A surface Ti atom (bonded to 2 H and 8 Si, and to B of the adsorbate; 0.1 Å above the adsorbate-free surface's top heavy atom) beside reacted B2H6 (rearranged) on TiSi₂(001) (Strukturbericht C54, clean surface) (surface concentration Γ = 0.64 nm⁻²) was studied in r2SCAN+rVV10 (remark: the thin slab distorts; the surface is metastable, as it has a lower form; other products may be lower), where its shortest bond length Ti-H equals 2.08 Å, its longest bond length Ti-H equals 2.12 Å, its shortest bond length Ti-Si equals 2.64 Å, its longest bond length Ti-Si equals 2.87 Å and its bond length Ti-B (to the adsorbate) equals 2.49 Å.